DFT results

According to EAM (force field), TaTi$_5$Co$_2$ [P$\bar{4}$m2, tetragonal] (remark: doubtful: the cell is unstable against strain in DFT) has an incompressibility of 120 GPa.
At the r²SCAN level, CaSn$_2$S$_3$ [P$\bar{3}$m1, trigonal] (at 3 GPa) shows a volume per atom of 23.4 Å^3/atom.
According to GGA-PBEsol, ZrPd$_4$Au$_4$ [I4/mmm, tetragonal] has a volume per atom of 16.1 Å^3/atom.
At the PBEsol+DMFT level, RhTeBr [R3m, rhombohedral] shows a largest lasting magnetic moment of any d shell in the paramagnetic regime of 0.018 Bohr magnetons and a largest instantaneous d-shell magnetic moment of 1.168 Bohr magnetons.